DFT results

Within DFT-HSE06, BiLaSrTe [P4/mmm] (temperature: 300) is found to have a lattice thermal conductivity in its best direction at 300 K by the Boltzmann equation in HSE06 of 8.44 W/(m K), a mean lattice thermal conductivity with one isotope of each element at 300 K by the Boltzmann equation in HSE06 of 8.23 W/(m K), a share of the heat-carrying phonons' scattering that is by four-phonon collisions at 300 K by the Boltzmann equation in HSE06 of 14.1 %, a free path beyond which half of the heat is carried at 300 K by the Boltzmann equation in HSE06 of 33.3 nm, a lattice thermal conductivity along a at 300 K by the Boltzmann equation in HSE06 of 8.44 W/(m K) and a lattice thermal conductivity along b at 300 K by the Boltzmann equation in HSE06 of 8.44 W/(m K).

As measured, MgAl2O4 (Fd-3m) has a thermal conductivity of 0.15 W/(cm K) (spinel, single crystal, 298 K). Within DFT-HSE06, MgAl2O4 spinel [Fd-3m] (temperature: 300) is found to have a lattice thermal conductivity in its best direction at 300 K by the Boltzmann equation in HSE06 of 36.16 W/(m K), a mean lattice thermal conductivity with one isotope of each element at 300 K by the Boltzmann equation in HSE06 of 36.59 W/(m K), a share of the heat-carrying phonons' scattering that is by four-phonon collisions at 300 K by the Boltzmann equation in HSE06 of 2.6 %, a free path beyond which half of the heat is carried at 300 K by the Boltzmann equation in HSE06 of 88.3 nm, a lattice thermal conductivity along a at 300 K by the Boltzmann equation in HSE06 of 36.16 W/(m K) and a lattice thermal conductivity along b at 300 K by the Boltzmann equation in HSE06 of 36.16 W/(m K).

Within DFT-HSE06, Rh3CoO6 [R3] (temperature: 300) is found to have a lattice thermal conductivity in its best direction at 300 K by the Boltzmann equation in HSE06 of 67.62 W/(m K), a mean lattice thermal conductivity with one isotope of each element at 300 K by the Boltzmann equation in HSE06 of 64.76 W/(m K), a share of the heat-carrying phonons' scattering that is by four-phonon collisions at 300 K by the Boltzmann equation in HSE06 of 1.0 %, a free path beyond which half of the heat is carried at 300 K by the Boltzmann equation in HSE06 of 217.3 nm, a lattice thermal conductivity along a at 300 K by the Boltzmann equation in HSE06 of 63.28 W/(m K) and a lattice thermal conductivity along b at 300 K by the Boltzmann equation in HSE06 of 63.28 W/(m K).

Within DFT-HSE06, SnAu2CdS4 [Pmma] (temperature: 300) is found to have a lattice thermal conductivity in its best direction at 300 K by the Boltzmann equation in HSE06 of 3.05 W/(m K), a mean lattice thermal conductivity with one isotope of each element at 300 K by the Boltzmann equation in HSE06 of 2.76 W/(m K), a share of the heat-carrying phonons' scattering that is by four-phonon collisions at 300 K by the Boltzmann equation in HSE06 of 16.6 %, a free path beyond which half of the heat is carried at 300 K by the Boltzmann equation in HSE06 of 34.3 nm, a lattice thermal conductivity along a at 300 K by the Boltzmann equation in HSE06 of 3.05 W/(m K) and a lattice thermal conductivity along b at 300 K by the Boltzmann equation in HSE06 of 2.87 W/(m K).